With HSE06, we obtain for InGaP2 in P3m1 (-3% biaxial strain in the (0001) plane) a lattice constant a of 3.882 Å, a lattice constant c of 20.15 Å, a density of 4.670 g/cm³, a mean distance to the nearest neighbour of 2.409 Å, a shortest distance from Ga to its first shell of neighbours of 2.356 Å and a longest distance from Ga to its first shell of neighbours of 2.377 Å.
With r2SCAN, we obtain for ordered Mg0.25Cd0.75S0.25Se0.75 in No. 156 (ε_biax = -4.5% in the (0001) plane) a volume of 25.9 Å³/atom.
With BLYP, we obtain for Ti3AlN in No. 221 (+3.6% uniaxial strain parallel to [001]) a volume of 14.6 Å³/atom.
Calculations on HfZrTiRuN4 in No. 10 with r2SCAN yield a volume of 10.8 Å³/atom.
With HSE06, we obtain for Ba6ZrO8 in No. 225 a volume of 20.7 Å³/atom.
With r2SCAN, we obtain for IrSn4 in No. 68 (+2% uniaxial deformation along [001], cell otherwise fixed) (remark: doubtful) a density of states within about 0.2 eV of the Fermi level of 0.386 states/eV per atom and an energy relative to the unstrained cell of 4.336 meV/atom.
With optB88-vdW, we obtain for NaCu3S2 in No. 166 a formation energy of -0.41 eV/atom.
With HSE06, we obtain for ordered Ti5Ta0.5Nb0.5 in No. 12 ((001) biaxial strain, ε∥ = +3.6%, ε⊥ = 0) a density of states within about 0.4 eV of the Fermi level of 1.096 states/eV per atom, an energy relative to the unstrained cell of 35.81 meV/atom and a mean in-plane stress, positive in tension of 8.640 GPa.
With LDA+U, we obtain for Cs2FeBrF6 in I4/mmm (+2.4% uniaxial strain along [110], other dimensions held) a theoretical band gap of 0.79 eV.
With HSE06, we obtain for Sr2CrTaO6 in Fm-3m (spins alternating (111) planes) a largest spin moment on one atom of 2.801 μB.
With HSE06, we obtain for BaLaMn2S5 in No. 123 (at a pressure of 4 GPa) a magnetic moment of 0.99 μB/atom.
Calculations on HoFe3Cu2 in No. 191 with BLYP+U yield a density of states within about 0.2 eV of the Fermi level of 1.172 states/eV per atom, a spin polarisation near the Fermi level of -53.41 % and a largest spin moment on one atom of 3.661 μB.